DFT results

compound & symmetry & case & functional & remark & result \\
\hline
gas-phase dissociation AsH(tBu) → As(tBu) + H & - & - & CCSD(T)//ωB97X-D3(BJ) & not checked against measurements & dissociation energy at 0 K 2.89 eV \\
an O vacancy near the interface of amorphous Al2O3 on amorphous InGaZnO4 & - & 1.4 Å into the amorphous Al2O3 from interface 2, at a site bonded to 3 Al & HSE06 hybrid DFT & one site in one model & total spin magnetic moment (q = 0) 0.00 μB; smallest Al-Al interatomic distance across the vacant site (charge state 0) 2.69 angstrom \\
zircon-type HfSiO4 & - & Y–H defect pair (Y_{Hf}–H_{i}), charge 0, C1 symmetry, local vibrational mode: the 3rd highest of 4, in a phonon gap & HSE06 at r2SCAN's lattice & its lab check passed, but had no case like this & harmonic frequency 830 cm^-1 \\
AlN & #186 & WZ structure, constant hydrostatic P = 4 GPa, tension ∥ [2-1-10], other σij relaxed, σ and ε referenced to the hydrostatic state at P & r2SCAN meta-GGA & - & relative change in volume ΔV/V0 under 15% tensile strain 2.8 %; relative change in volume ΔV/V0 under 16.2% tensile strain 1.7 % \\
gaseous WCl3Br2⁻ & - & triplet, anion of: dibromotrichlorotungsten & r2SCAN-D4//ωB97X-D3(BJ) & the singlet is spin-contaminated, so the true gap is probably about twice this & relative electronic energy of the singlet (triplet = 0) 0.40 eV \\
InGaZnO4 in a low-density amorphous state at 5.24 g/cm³ & - & O atom (bonded to 1 In and 3 Zn; to 2 In and 1 Zn without the defect; 2.52 Å from the defect) at an O vacancy (charge +2; the missing O was bonded to 1 Ga and 2 Zn; nearest metals Zn at 2.1 Å, Zn at 3.1 Å, Zn at 3.3 Å, Zn at 3.4 Å and In at 3.4 Å) & LAK on r2SCAN geometries & such values missed their lab check; a learned potential made the glass; includes a lasting rearrangement of the glass; the sign means little, as η is near 1 & ¹⁷O QCC (C_Q) -3.33 MHz \\
Ta & Im-3m & jump of one solute Pd atom into a neighboring Ta vacancy, 2.86 Å jump with fractional vector 0.5, 0.5, 0.5 & DFT (PBEsol) & not checked against measurements & saddle-point energy relative to the initial state 1.13 eV \\
La–Ge co-doped polar o-phase ZrO2 (Pca2_1) with La on 6.25% and Ge on 3.12% of cation sites, compensated by vacancies on 1.56% of O sites & - & cell and ions relaxed to zero stress, single Zr29La2GeO63 SQS cell & r2SCAN+rVV10 & not checked against measurements; uncertain, as one strain is very soft & Hill-averaged bulk modulus 202 GPa; shear modulus G (VRH) 85 GPa \\
clean Ru(0001) & - & tetrakis(ethylmethylamido)hafnium adsorbed on a full inhibitor layer of butanethiol (bound by BuSH → C4H9S* + ½ H2; 5.7 per nm²), less one molecule per cell,, cell footprint 1.57 nm² & transition-state theory on optB88-vdW//r2SCAN+rVV10 & not checked against measurements; with estimated vibrations & base-10 logarithm of the rate constant for desorption of the intact molecule in s⁻¹ at 150 °C 9.7; base-10 logarithm of the rate constant for desorption of the intact molecule in s⁻¹ at 250 °C 11.8 \\
Pca2₁ Hf0.5Zr0.5O2 with 18.8% Nd on cation sites, compensated by vacancies on 4.69% of O sites & - & fully relaxed (zero stress), one Hf13Zr13Nd6O61 SQS realization, single ferroelectric domain, Voigt axes 1 ∥ long lattice vector and 3 ∥ P counted from fluorite & r2SCAN+rVV10 & not checked against measurements; the polar phase is strongly distorted & elastic tensor component C11 317 GPa; elastic tensor component C22 370 GPa; elastic tensor component C33 368 GPa; elastic tensor component C23 125 GPa; elastic tensor component C13 104 GPa; elastic tensor component C12 120 GPa \\
clean α-Al2O3(0001) slab & - & surface Al atom (bonded to 6 O; 0.7 Å below the adsorbate-free surface's top heavy atom) beside reacted SiCl4 (split into Cl3Si (on Al and O) and Cl (on Al)), coverage = 0.73/nm2 & HSE06 ΔSCF on r2SCAN+rVV10 geometries & its lab check passed, but had no case like this; other products may be lower & aluminum 2p3/2 core-electron binding energy shift (ΔCEBE) from the same level in the substrate 0.19 eV \\
bare Mo(110) & - & C atom (in C4H10AlO; bonded to 3 H and C; 3.7 Å above the adsorbate-free surface's top heavy atom) of reacted AlMe2(OiPr) (split into C4H10AlO (on Mo) and CH3 (on Mo)), coverage 0.89 per nm² & PBEsol ΔSCF on r2SCAN+rVV10 geometries & its lab check passed, but had no case like this; other products may be lower & C 1s core-level binding energy relative to EF (calibrated against one experimental peak) 285.14 eV \\
F_i in a-In-Ga-O (In:Ga = 3:1) & - & site where it relaxes to a fluoride ion in charge state -1, F coordinated to two In atoms at 2.07 and 2.08 Å, EF at the CBM, relative to ½F2 & HSE06 hybrid DFT & a learned potential made the glass; not checked against measurements; one site in one model & E^f (q = -1) -2.70 eV \\
gaseous Ni(dmap)2⁺ & - & doublet, cation of: bis(1-dimethylamino-2-propoxo)nickel & ωB97X-D3(BJ) & - & E_ZPE 9.598 eV \\
amorphous Ta2O5 with 4.7 OH per nm² & - & MoCl5 adsorbed on a full inhibitor layer of butylphosphonic acid (bound by BuPO3H2 + OH* → PC4H10O3* + H2O; 4.7 per nm²), 1.27 nm² cell, gas at 10 Pa & transition-state theory on r2SCAN+rVV10 & not checked against measurements; one patch of a glass that a learned potential made; the slab has a lower form; with estimated vibrations & log10(equilibrium coverage) of the molecularly adsorbed species at 400 °C, as a fraction of sites and with reactions neglected -8.9 \\
Ta(CH3)3Cl2* dissociation to Ta(CH3)2Cl2* + CH3* on Al3Ta(110)-Al & - & - & harmonic transition-state theory on r2SCAN+rVV10//rev-vdW-DF2 & the same calculation in rev-vdW-DF2 missed its lab check on barriers; DFT didn't follow the whole path & log10 of the site-normalized backward rate constant in s⁻¹ at unit coverages, 300 °C -7.5; log10 of the reactive sticking coefficient at 300 °C -5.1 \\